Computed values

## silicon (Si), Au_Si–Al_Si pair, charge -1, spin 1/2, about Cs symmetry, nucleus: Au with 3 Si at 2.36 to 2.40 Å and 1 Al at 2.53 Å, part of the defect, 2.4 Å from the atom with the most spin
HSE06 hybrid DFT results
net spin within the atom's Voronoi cell: 0.173 electrons
PAW-sphere s spin population of the atom: -0.003 electrons
p-orbital spin population in the atom's PAW sphere: 0.082 electrons
integrated d spin density inside the atomic PAW sphere: 0.039 electrons

## nickel monosilicide (NiSi) (No. 62), unsupported 0.67-nm-thick nanosheet with (010) faces, made, 4 atomic layers thick, top surface covered by an ordered fluorine overlayer at 3.5 atoms nm⁻²
r2SCAN meta-GGA results
relaxed interlayer spacing d_1,2 (layers numbered from the top): 1.507 Å
relaxed interlayer spacing d_2,3 (layers numbered from the top): 1.658 Å
relaxed interlayer spacing d_3,4 (layers numbered from the top): 1.570 Å

## freestanding corundum-type Ga₂O₃ (α phase, R3̄c) nanosheet with (0001) faces and a thickness of 10 cation layers, Miller indices referred to a 5.0 × 5.0 × 13.4 Å cell, clean surface
LDA on r2SCAN+rVV10 geometries results
remark: not checked against measurements
surface formation energy (mean of both faces): 1.29 J/m^2
energy relative to the bulk β (C2/m) phase: 167.8 meV per cation
energy of the crystal that it was cut from relative to the bulk β (C2/m) phase: -6.1 meV per cation
vacuum-level difference ΔE_vac between the two sides (absolute value): 0.00 eV

## AlFI₂* dissociation to AlI₂* + F* on the NiAl(110) surface exposing both Al and Ni
r2SCAN+rVV10//rev-vdW-DF2 results
remark: the same calculation in rev-vdW-DF2 missed its lab check; a bond is so stretched that an adsorbate may be little more than its pieces
barrier height from the adsorbed reactant to the transition state: 1.08 eV